Computed values

At the r²SCAN+rVV10 level, MnGa₂TeSe₃ [P1, triclinic] (temperature: 300 K) shows a phonon frequency at 50% of cumulative κ_lat (grain size 100 nm) of 43 1/cm and a phonon frequency at 90% of cumulative κ_lat (grain size 100 nm) of 84 1/cm.

At the r²SCAN + spin-orbit coupling level, holes in Ca2AlTaO6 [P21/c] shows a maximum power factor per unit relaxation time (PF/τ) at 300 K of 26 ×10¹⁰ W/(m K² s), a maximum power factor per unit relaxation time (PF/τ) at 600 K of 38 ×10¹⁰ W/(m K² s) and a maximum power factor per unit relaxation time (PF/τ) at 900 K of 41 ×10¹⁰ W/(m K² s).

According to HSE06 + spin-orbit coupling, PdSnS3 [C2/m] has an undoped Seebeck coefficient along the best-conducting direction at 900 K of -719 μV K⁻¹, a Seebeck coeff. (intrinsic, 2nd most conductive direction, 900 K) of -635 μV K⁻¹ and an intrinsic Seebeck coefficient along the least conductive principal axis at 900 K of 230 μV K⁻¹.

According to HSE06 + spin-orbit coupling, electrons in chalcopyrite CuBSe₂ has a maximum power factor per unit relaxation time (PF/τ) at 300 K of 10 ×10¹⁰ W/(m K² s), a maximum power factor per unit relaxation time (PF/τ) at 600 K of 31 ×10¹⁰ W/(m K² s) and a maximum power factor per unit relaxation time (PF/τ) at 900 K of 58 ×10¹⁰ W/(m K² s).